Simulation summary

1. dissociative ionization of gas-phase SiCl3(NCO) by electron impact to give SiCl2(NCO)⁺ + Cl + 2e⁻: CCSD(T)//ωB97X-D3(BJ) (remark: not checked against measurements) thermochemical threshold energy at 0 K 12.39 eV
2. gas-phase ion-pair dissociation e⁻ + CHClBrI → CHBrI⁺ + Cl⁻ + e⁻: CCSD(T)//ωB97X-D3(BJ) (remark: not checked against measurements) thermochemical threshold energy at 0 K 7.49 eV
3. the gas-phase dissociative electron attachment e⁻ + GaEt2Cl → GaEt2⁻ + Cl: B2GP-PLYP-D3(BJ)//ωB97X-D3(BJ) (remark: not checked against measurements) thermochemical threshold energy at 0 K 3.71 eV
4. gas-phase dissociative electron attachment e⁻ + GeH3(NMe2) → GeH2(NMe2)⁻ + H: PBE0-D3(BJ)//ωB97X-D3(BJ) (remark: not checked against measurements) thermochemical threshold energy at 0 K 1.77 eV
5. gas-phase dissociative ionization e⁻ + SeMe(vinyl) → Se(vinyl)⁺ (rearranged) + CH3 + 2 e⁻: PBE0-D3(BJ)//ωB97X-D3(BJ) (remark: not checked against measurements; a ground state's spin is unsure) thermochemical threshold energy at 0 K 11.06 eV
6. gas-phase dissociative ionization e⁻ + c-C4H6F2 → C4H5F2 (SMILES FC1(F)[CH]CC1) + H⁺ + 2 e⁻, parent molecule: 1,1-difluorocyclobutane: r2SCAN-D4//ωB97X-D3(BJ) thermochemical threshold energy at 0 K 17.65 eV
7. electron-induced fragmentation of a free Ge(SH) molecule into a singly charged germanium cation, neutral SH and 2 outgoing electrons: B2GP-PLYP-D3(BJ)//ωB97X-D3(BJ) (remark: not checked against measurements) thermochemical threshold energy at 0 K 11.04 eV
8. reaction GeH2(CF3)(g) + e⁻ → GeH2(g) + CF3⁺(g) + 2e⁻: CCSD(T)//ωB97X-D3(BJ) (remark: not checked against measurements) thermochemical threshold energy at 0 K 11.13 eV